When an O atom (bonded to 1 Ga and 2 Zn; 3.81 Å from the defect) at interstitial H (charge +1; as a hydroxyl; nearest metals In at 2.4 Å, Zn at 2.5 Å, Zn at 2.6 Å, In at 2.6 Å and Ga at 2.7 Å) in am-InGaZnO4 is calculated with r²SCAN (remark: not checked against measurements; a learned potential made the glass; without the cell's charged background, about 0.2 eV higher per unit of positive charge; with the core hole its sign may differ), the initial-state chemical shift of the O 1s binding energy from its mean in the defect-free film is 0.20 eV and the O 1s binding energy shift in the initial-state approximation, relative to the same atom without the defect is 0.19 eV.